## Cd4SnGe3As8 [C2]
GGA-PBEsol results
energy of mixing from CdSnAs2 and CdGeAs2 in the I-42d structure: 4.472 meV/atom